Ba5Gd8Zn4O21 (I4/m) by r2SCAN shifted to the HSE06 gap => optical absorption edge at 1 μm⁻¹ (direct transitions only) 5.33 eV, calculated onset–gap separation (E_onset − E_gap) 0.58 eV, optical absorption edge at 10 μm⁻¹ (direct transitions only) 5.74 eV, 589 nm absorption coefficient due to k-conserving transitions 0.00 per μm, η_max of an ideal 0.5 μm thick solar cell (direct transitions only) 0.0 %
MgInGaO4 (R3m) by r2SCAN shifted to the HSE06 gap => optical absorption edge at 1 μm⁻¹ (direct transitions only) 3.94 eV, calculated onset–gap separation (E_onset − E_gap) 0.19 eV, optical absorption edge at 10 μm⁻¹ (direct transitions only) 4.77 eV, 589 nm absorption coefficient due to k-conserving transitions 0.00 per μm, η_max of an ideal 0.5 μm thick solar cell (direct transitions only) 0.0 %